## Zr2Rh2Ag (space group P4/mbm, No. 127), (1 0 0) surface, thickness t = 3.7 Å
HSE06 results
remark: doubtful: it includes the strain energy of another functional's geometry
surface energy per unit area: 1.90 J/m2